Within PBEsol, Li2MnCoAs2 in #115 (remark: doubtful) is found to have a net moment of 0.27 μB per atom.
V3ReS4Se4 in #187 was studied in r2SCAN+rVV10, where its net moment equals 0.27 μB per atom.
Within PBEsol, Cu2MnPbS4 in I-42m is found to have a net moment of 0.38 μB per atom.
Within PBEsol, RhCo4Ag in #174 (biaxially strained by +4.5% in the (10-10) plane, cell otherwise fixed) is found to have a net moment of 1.35 μB per atom.
Within LAK, Mg7V in #139 is found to have a net moment of 0.00 μB per atom.
FeCd13 in #12 was studied in PBEsol, where its net moment equals 0.13 μB per atom.
Within revTPSS, TiVO4 in #119 is found to have a net moment of 0.17 μB per atom.
Within PBE, CuZnO2 in #166 (external pressure of 12 GPa) is found to have a net moment of 0.25 μB per atom.
Within LDA, Fe2PtNi in #166 is found to have a net moment of 1.58 μB per atom.
Within PBE+U, CoNiSnO4 in #74 is found to have a net moment of 0.14 μB per atom.
Within LDA, a two-dimensional crystal of Mn4Se3Te is found to have a net moment of 0.67 μB per atom.
FeNbAs2Cl2 in P-6m2 (+2% biaxial strain in the (0001) plane, other dimensions held) was studied in r2SCAN+rVV10, where its net moment equals 0.35 μB per atom.